Computed values

Formula & Space group & System & Functional & Remark & Result \\
\hline
Ba2BiTaO6 & C2/m, #12 & -1.5% [010] uniaxial strain & DFT-r2SCAN & - & cell volume per atom 15.7 Å3/atom \\
KPbF3 & Pm-3m, #221 & - & TPSS & without LO-TO splitting & highest-frequency Γ mode without LO–TO splitting 192 1/cm \\